1. P-3m1 MgAl2C2 (0001) with a R-3m barium orthovanadate (0001) overlayer: r²SCAN+rVV10 work of separation 0.445 J/m², shortest distance across 2.04 Å, interface dipole -3.34 eV
2. aluminum (001)/fluorite-structured strontium fluoride (110) interface: r²SCAN+rVV10 (remark: this method failed a lab check: a work of adhesion's change between two substrates) work of separation 0.490 J/m², work of adhesion (at most twice the metal's surface energy) 0.491 J/m², contact angle 126 degrees
3. P-3m1 barium magnesium niobate (01-11) with a Fm-3m palladium (100) overlayer: r²SCAN+rVV10 (remark: this method failed a lab check: work of separation) work of separation 1.83 J/m²
4. Fd-3m Si(100) on P4/nmm SrTiN2(001): r²SCAN+rVV10 work of separation 2.68 J/m², shortest distance across 1.79 Å, interface dipole 3.60 eV